DFT results

crystal  symmetry  case  observed  method  formation energy [eV per atom]
In24VAs7O56  C2  -  -  r2SCAN meta-GGA  -1.73
SiSe  Cmc21  -  -  HSE06 hybrid DFT  -0.34
Ca2FeRuSi2  P-4m2  -  -  r2SCAN+rVV10  -0.49
NaCl-type VH  -  -  -  r2SCAN meta-GGA  -0.20
B20 MnSi  P213  -  formation enthalpy -60.7 kJ/mol (298 K)  r2SCAN meta-GGA  -0.33
LaYPd4  F-43m  -  -  r2SCAN meta-GGA  -0.80
ZnGa36N36  P3m1  spin polarization neglected  -  r2SCAN meta-GGA  -0.55
Ac2Cu3  Cmcm  -  -  r2SCAN meta-GGA  -0.16